crystal  case  functional  remark  mean energy Ed − Ev of the Sc-derived d level within the conduction band [eV]  minimum energy E_min of the Sc d-derived band in the CB (vs. VBM) [eV]  Sc d-level top in the CB (relative to VBM) [eV]  Sc d-level filling in the conduction band [%]  Sc contribution to the Sc d-derived level in the conduction band [%]
Sc-doped GaSb (F-43m, 5.5×10²⁰ cm⁻³, 3.12% of Ga sites substituted)  ordered neutral dopants, r2SCAN+rVV10 lattice parameters of the pristine host, spin-orbit coupling neglected  TASK on r²SCAN geometries  not checked against measurements  1.78  1.38  2.60  0.0  49